Calculated properties

crystal & space group & method & magnetic moment per atom [μ_B/atom] \\
\hline
Al2Zr3Te8Cl2 & P-3m1 & r2SCAN+D4 & 0.0 \\
AgHg2SbF6 & R-3 & r2SCAN+rVV10 & 0.0 \\
Bi$_3$Ni$_3$Ti$_2$K & Imm2, orthorhombic & r²SCAN & 0.0 \\
Rb$_2$Te$_5$ & C2/m, monoclinic & r2SCAN+rVV10 & 0.0 \\